First-principles data

Crystal  Symmetry  Case  Theory  Remark  Result
YSc2In3N6  Cm, #8  +1.2% (001) biaxial strain  PBE  doubtful  hole eff. mass (directional harmonic avg.) 0.905 m_e
ordered Zr0.75Hf0.25O2  Pmm2, #25  -  LDA  -  calculated electronic band gap 4.03 eV
Mg2GeSiO6  R3  -  r2SCAN  -  ΔH_f -2.64 eV atom⁻¹
Na3FeO4  Pmn21  +1.6% biaxial strain in the (001) plane, other dimensions held  LDA+U  -  net magnetic moment μ 0.38 Bohr magnetons per atom